DFT results

With r2SCAN+rVV10, we obtain for C18H24CuN2O12 (P-1) a site moments (Cu) of 0.70 μB.

Calculations on Zn2Rh4CoGe (P4/mmm) with r²SCAN yield a site moments (Co) of 2.36 μB and a site moments (Rh) of 0.30 μB.